Calculated properties

(0001) face of beta-Si₃N₄ carrying 6.0 NH₂ and 6.0 NH groups per square nanometer, etch step (*N)Si(OH)3 + H2O(g) + H2O(g) → *NH + H2O(g) + Si(OH)4(g) (H2O breaking the last Si-N back bond, with a second H2O as the proton's relay; once the site has reacted with 2 H2O), 1.50 nm² cell / r2SCAN+rVV10 / bond length d_N–H in the product for the bond formed in the reaction: 1.01 Å